DFT results

Formula; Symmetry; Case; Functional; Remark; Result
VTe5; Cmcm; -; r2SCAN meta-GGA; -; "N(E) within ~0.4 eV of E_F 0.265 states/eV per atom; spin polarization near the Fermi level 47.64 %; maximum site-projected spin moment 1.606 μ_B"
ordered RhAl1.5In1.5; Pmc2_1; at 4 GPa; r2SCAN meta-GGA; -; N(E) within ~0.4 eV of E_F 0.330 states/eV per atom
RhAgCu6; Pmm2; -; r2SCAN meta-GGA; -; N(E) within ~0.4 eV of E_F 0.475 states/eV per atom
CuCr5Se8; F-43m; (001)-plane biaxial strain: +2.4%, cell clamped out of plane; DFT (PBEsol); -; "N(E) within ~0.4 eV of E_F 0.312 states/eV per atom; spin polarization near the Fermi level 94.20 %; maximum site-projected spin moment 3.354 μ_B; energy relative to the unstrained structure 11.80 meV/atom; average of the two in-plane principal stresses (tension taken as positive) 3.885 GPa"
Nb3VS8; P-6m2; -; SCAN+rVV10; doubtful: a missing or small moment may come from starting with too little spin, or none; "N(E) within ~0.4 eV of E_F 0.577 states/eV per atom; spin polarization near the Fermi level 1.58 %"
Cu4Rh2NiAl7; C2/m; on the lattice of Ru4Rh2NiAl7; SOGGA; -; N(E) within ~0.4 eV of E_F 0.295 states/eV per atom
LuNi2Si3; I4/mmm; with the lattice vectors of ScNi2Si3; r2SCAN meta-GGA; -; N(E) within ~0.4 eV of E_F 0.427 states/eV per atom
W3TiS8; P-6m2; -; HSE06+D3(BJ); -; N(E) within ~0.4 eV of E_F 0.091 states/eV per atom
U2Ni3Al; P6_3/mmc; +0.8% axial strain in the [11-20] direction; r2SCAN meta-GGA; -; "N(E) within ~0.4 eV of E_F 1.151 states/eV per atom; spin polarization near the Fermi level 14.72 %; maximum site-projected spin moment 1.303 μ_B"
WGa12; Im-3; -; optB88-vdW; -; N(E) within ~0.4 eV of E_F 0.309 states/eV per atom
MnFe5CoGe; P2/m; -; BEEF-vdW; -; "N(E) within ~0.4 eV of E_F 0.882 states/eV per atom; spin polarization near the Fermi level -8.45 %; maximum site-projected spin moment 2.534 μ_B"
Sr4In2Zn6Sn3Ge5; Fmm2; on the lattice of Sr4In2Au6Sn3Ge5; HSE06 hybrid DFT; doubtful; N(E) within ~0.4 eV of E_F 0.262 states/eV per atom